formula & space group & functional & result \\
\hline
Am$_{4}$CeN$_{5}$ & R$\bar{3}$m & r2SCAN & distance between the nearest cerium and nitrogen atoms 2.46 angstrom; distance between the nearest americium and nitrogen atoms 2.47 angstrom \\
BaZrMoN4 & P21/m & r2SCAN & distance between the nearest molybdenum and nitrogen atoms 1.77 angstrom; distance between the nearest zirconium and nitrogen atoms 2.16 angstrom; distance between the nearest barium and nitrogen atoms 2.57 angstrom \\
BeAsBr & Cmcm & r2SCAN+rVV10 & distance between the nearest beryllium and bromine atoms 2.23 angstrom; distance between the nearest beryllium and arsenic atoms 2.25 angstrom \\
Sc6AgGa5 & Cmmm & r2SCAN & distance between the nearest scandium and gallium atoms 2.85 angstrom; distance between the nearest scandium and silver atoms 2.92 angstrom \\
C$_{14}$H$_{8}$CuF$_{4}$N$_{4}$O$_{4}$ & P$\bar{1}$ & r2SCAN+rVV10 & distance between the nearest nitrogen and hydrogen atoms 1.03 angstrom; distance between the nearest carbon and hydrogen atoms 1.08 angstrom; distance between the nearest carbon and oxygen atoms 1.24 angstrom; distance between the nearest carbon and nitrogen atoms 1.33 angstrom; distance between the nearest carbon and fluorine atoms 1.34 angstrom; distance between nearest carbon atoms 1.36 angstrom \\
Rh$_{5}$Sc$_{2}$Sb & Pbam & r2SCAN & distance between the nearest rhodium and antimony atoms 2.65 angstrom; distance between the nearest scandium and rhodium atoms 2.68 angstrom \\
La$_{7}$PBr$_{12}$ & R$\bar{3}$ & r2SCAN+rVV10 & distance between the nearest lanthanum and phosphorus atoms 2.79 angstrom; distance between the nearest lanthanum and bromine atoms 3.00 angstrom \\
AuPt$_{2}$PdMg$_{4}$ & R$\bar{3}$m & r2SCAN & distance between the nearest magnesium and platinum atoms 2.71 angstrom; distance between the nearest magnesium and palladium atoms 2.72 angstrom; distance between the nearest magnesium and gold atoms 2.76 angstrom \\